First-principles data

low quartz (silicon dioxide), (Li_i + S_O) complex, μ_tot(q = +1) = 0 μB, μ_tot(q = 0) = 1 μB; DD-r2SCAN (remark: one charge is never the lowest (negative U); the pair isn't bound at some charges; such values missed their lab check); lattice relaxation energy in charge state +1, starting from the relaxed structure of charge state 0 5.03 eV
molybdenum phosphide (MoP) (space group P-6m2), Sn diffusing by the vacancy mechanism, substitutional on the P site, paired with V_P; r2SCAN; net Bader charge of the Sn atom in the transition state -0.02 e; magnetic moment of Sn at the transition state 0 Bohr magnetons; defect relaxation volume in the saddle-point configuration 7.6 Å³; d_min(Sn-Mo) at the TS 2.47 Å; d_min(Sn-P) at the TS 2.48 Å
the reaction Al(CH3CH(CH2)CH3)3* → Al(CH3CH(CH2)CH3)2* + CH3CH(CH2)CH3* on Al/Ni-terminated NiAl(110) precovered with 1.2 iPr-dad per nm², 1.64 nm² cell, iPr-dad: 1,4-diisopropyl-1,4-diazabutadiene; RPBE//rev-vdW-DF2 (remark: any barrier to entering the layer is left out); ETS − E(gas-phase reactant) 2.53 eV
a free-standing (101) film of 8 cation layers cut from polar orthorhombic (Pca21) Hf0.5Zr0.5O2, polar axis c, Hf and Zr in alternate planes, with 1 HCl taken up on each face per 37 Å² cell; r2SCAN+rVV10 (remark: not checked against measurements; the bare film is only metastable; it may have no barrier to the lower form; sensitive to the arrangement of H; only metastable); Δ(E_vac − E_VBM) relative to the bare film (bulk VBM, mean of the two faces) 1.43 eV
bare β-Si3N4(0001), N atom (bonded to C and Ta) of intact adsorbed Ta(NtBu)(NEt2)3, coverage 0.67 per nm²; r2SCAN+rVV10 (remark: the surface is metastable, as it has a lower form); bonded N–C distance 1.44 Å; bonded N–Ta distance 1.75 Å; height along the surface normal, measured from the adsorbate-free slab's topmost heavy atom 2.9 Å
post-reactive complex for InCl3 + In(CH3)3 → In(CH3)Cl2 + In(CH3)2Cl (ligand exchange, gas phase), multiplicity: singlet; ωB97X-D3(BJ); In-Cl bond length (bond that breaks during the reaction) 2.48 Å; MBO of the In–Cl bond that breaks in the reaction 0.54; In-C bond length (bond that breaks during the reaction) 5.29 Å; MBO of the In–C bond that breaks in the reaction 0.00; d(In–C) for the bond formed by the reaction 2.12 Å; Mayer bond order of the new In–C bond made by the reaction 1.09
zincite (zinc(II) oxide), (Na_Zn + Na_Zn) complex, charge -1, spin 1/2, about Cs symmetry, nucleus: Zn with 4 O at 1.94 to 1.98 Å, 1.98 Å from the atom with the most spin, mean of 2 alike; r2SCAN on HSE06 geometries (remark: the isotropic part lacks core polarization); ⁶⁷Zn Fermi contact parameter a -17.9 MHz; b(⁶⁷Zn) (hyperfine convention A∥ = a + 2b) -2.14 MHz
single cobalt adatom on the (111) surface of rhodium with quarter-monolayer carbon coverage; PBEsol (remark: not checked against measurements; the search for paths was incomplete; a lower route may have been missed; the added element's arrangement is assumed); ΔE_hop, easy direction 1.811 eV